1. InBi (F-43m): PBE+D3(BJ) (remark: doubtful) electronic density of states near the Fermi level (within about 0.2 eV) 0.086 states/eV per atom
2. GaAs (P63/mmc): rVV10 (remark: doubtful) electronic density of states near the Fermi level (within about 0.2 eV) 0.181 states/eV per atom
3. PbGeS2Se2, sheet, +2.4% biaxial strain in its plane: PBEsol electronic density of states near the Fermi level (within about 0.2 eV) 0.299 states/eV per atom
4. ordered In0.5Al0.5P0.5Sb0.5 (P3m1), -0.8% isotropic strain within the (10-10) plane: LDA electronic density of states near the Fermi level (within about 0.2 eV) 0.080 states/eV per atom
5. Mg3Au (P63/mmc): PBEsol electronic density of states near the Fermi level (within about 0.2 eV) 0.304 states/eV per atom
6. PdNiGeSi (P4mm), -1.6% isotropic strain within the (100) plane: PBE electronic density of states near the Fermi level (within about 0.2 eV) 0.301 states/eV per atom, E_strained − E_unstrained 2.014 meV atom⁻¹, half-trace of the in-plane stress tensor (compression negative) -2.095 GPa
7. ordered Ba0.5Sr0.5NbO3 (P4/mmm): WC electronic density of states near the Fermi level (within about 0.2 eV) 0.258 states/eV per atom
8. SnReSe4 (P-6m2), +3.6% shear deformation between [11-20] and [1-100]: LDA electronic density of states near the Fermi level (within about 0.2 eV) 0.568 states/eV per atom
9. B2 LuAu: r2SCAN electronic density of states near the Fermi level (within about 0.2 eV) 0.456 states/eV per atom, mean Fermi velocity ⟨v_F⟩ 7.897 10⁵ m/s
10. RuCo (Pm-3m): WC electronic density of states near the Fermi level (within about 0.2 eV) 1.649 states/eV per atom, mean Fermi velocity ⟨v_F⟩ 3.234 10⁵ m/s, DOS spin polarization near E_F -51.79 %, max. atomic spin moment m_s 1.303 μB
11. shandite-type Rh3Pb2S2: LDA electronic density of states near the Fermi level (within about 0.2 eV) 0.513 states/eV per atom
12. FeS (P4/nmm), +1.6% biaxial strain in (001), no Poisson relaxation: r2SCAN+rVV10 electronic density of states near the Fermi level (within about 0.2 eV) 0.473 states/eV per atom, mean Fermi velocity ⟨v_F⟩ 3.358 10⁵ m/s